DFT results

Crystal & Symmetry & Case & expt. & Method & Remark & Result \\
\hline
laitakarite (Bi₄Se₂S) & - & pressure: 4.5 GPa & - & HISS & - & calculated band-gap energy 0.00 eV \\
In₂Al₂AsSb₃ & P4̄m2 & keeping the In₂Al₂PSb₃ lattice & - & DFT (PBEsol) & without LO-TO splitting & top zone-centre optical mode 334 cm-1 \\
Mg₂PbGeAs₄ & I4̄ & - & - & MACE-MPA-0 (machine-learned potential) & - & lowest zone-center optical phonon frequency (negative if imaginary) 45.27 cm-1 \\
Ba₂Au₃Pb & Pmm2 & - & - & BEEF-vdW & - & density of states N(E) averaged over approximately EF ± 0.2 eV 0.473 states/eV per atom \\
Bi₂TaNbO₈ & C2 & - & - & DFT (LDA) & doubtful: it includes the strain energy of another functional's geometry & mixing energy relative to BiNbO₄ and BiTaO₄ in the C2/c structure -0.588 meV atom⁻¹ \\
CaCu₂SiS₄ & I4̄2m & - & - & DFT (PBEsol) & - & atomic volume 19.1 Å^3/atom \\
GdTeSe₂O & P4/nmm & sheared by +3.6% between the [100] and [001] axes & - & DFT (r2SCAN) & without LO-TO splitting & top zone-centre optical mode 454 cm-1 \\
TiCoGe & P6̄2m & (0001) biaxial strain, ε = +3.6% & - & hybrid DFT (HSE06) & doubtful & lowest zone-center optical phonon frequency (negative if imaginary) 95.95 cm-1 \\
CaPdBi & F4̄3m & - & - & DFT (r2SCAN) & - & B0 63 GPa \\
RbNaMgO₂ & C2/c & - & - & DFT (PBEsol) & - & lowest zone-center optical phonon frequency (negative if imaginary) 53.73 cm-1; average ε∞ 3.103; directionally averaged long-wavelength refractive index 1.762 \\
WRuSiGe₃ & Amm2 & - & - & PET-OMat-S (machine-learned potential) & without LO-TO splitting & top zone-centre optical mode 290 cm-1 \\
HfTiZnIn & P4mm & - & - & DFT (LDA) & - & E_f -0.23 eV per atom \\
ErSc₃In₂N₆ & P3m1 & - & - & DFT (PBEsol) & - & density 7.095 g/cm^3; average nearest-neighbor distance 2.280 Å; lattice parameter along the a axis 3.247 Å; c lattice constant 15.79 Å; average nearest-neighbor distance at the 6-coordinate Er site 2.329 Å \\
Na₂PdF₆ & P3̄m1 & - & - & SevenNet-l3i5 (machine-learned potential) & - & atomic volume 13.1 Å^3/atom \\
HfTaMo₂ & P4/mmm & - & - & TPSS & - & atomic volume 17.3 Å^3/atom \\
B20 PtAl & P2₁3 & - & formation enthalpy -47.95 kcal/mol (298 K) & DFT (PBEsol) & - & E_f -1.05 eV per atom \\
Ag2TiSeTe2 & Cmc21 & - & - & DFT (r2SCAN) & - & E_f -0.46 eV per atom \\
Cd₄SeTe₃ & P3m1 & - & - & DD-r2SCANH & - & calculated Eg^dir 1.507 eV \\
TiMoCSi & Pmm2 & - & - & DFT (PBEsol) & - & E_f -0.25 eV per atom \\
Cs₃F₂Br & P3̄m1 & (101̄0) biaxial strain, ε = -4.5% & - & DFT (PBEsol) & without LO-TO splitting & top zone-centre optical mode 205 cm-1 \\
Hf2ZnN & R-3m & +1.2% biaxial strain in the (0001) plane & - & optB86b-vdW & - & atomic volume 15.5 Å^3/atom \\
BaLaNO & R3m & - & - & DD-RSH-CAM & - & calculated Eg^dir 2.437 eV \\
NaAgO₂ & C2/c & - & - & hybrid DFT (HSE06) & without LO-TO splitting & top zone-centre optical mode 611 cm-1 \\
TiGe₃C₄ & P3m1 & - & - & GFN1-xTB (tight binding) & - & calculated Eg^dir 1.297 eV \\